Calculated properties

| formula | space group | method | result |
|---|---|---|---|
| orthorhombic KCeAgS$_{3}$ | Cmcm, No. 63 | r2SCAN+rVV10 | elastic constant (C44) 9.0 GPa; elastic constant (C55) 28.7 GPa; elastic constant (C66) 18.6 GPa |
| trigonal SnP$_{2}$O$_{6}$F$_{2}$ | P-3, No. 147 | r2SCAN+rVV10 | electron density of states mass 0.73 m_e; effective density of conduction states at 300 K 1.6e+19 per cm³; distance to the next conduction band 3.27 eV; hole mass 4.9 m_e; hole density of states mass 13 m_e; effective density of valence states at 300 K 1.2e+21 per cm³ |
| trigonal Ag$_{3}$Mg$_{2}$SbO$_{6}$ | P3$_{1}$12, No. 151 | r2SCAN | distance to the next valence band 0.00 eV |
| tetragonal Ru$_{4}$AuAl$_{5}$ | P4/mmm, No. 123 | r2SCAN | plasma frequency 5.65 eV; rms Fermi velocity 5.58 ×10⁵ m/s; resistivity times mean free path 10.4 ×10⁻¹⁶ Ω m²; lowest plasma frequency 4.31 eV; highest plasma frequency 6.21 eV; resistivity times mean free path along best axis 8.26 ×10⁻¹⁶ Ω m² |
| h-DyMnO$_{3}$ | - | r2SCAN+U | bulk over shear modulus 2.18; longitudinal sound speed 6.20 km/s; transverse sound speed 3.31 km/s; mean sound speed 3.70 km/s; Debye temperature 475 K; minimum lattice thermal conductivity 1.3 W/(m K) |
| orthorhombic Y$_{2}$RuAuGa$_{4}$ | Amm2, No. 38 | r2SCAN | volume 18.7 Å³/atom |
| orthorhombic Ba$_{2}$Ni$_{2}$Au | Immm, No. 71 | r2SCAN | mean Bader charge (Ba) 1.10 e; mean Bader charge (Ni) -0.57 e; mean Bader charge (Au) -1.06 e |
| La11Pd4Zn9 | Cmmm | r2SCAN | mean Bader charge (La) 1.19 e; mean Bader charge (Pd) -1.28 e; mean Bader charge (Zn) -0.89 e |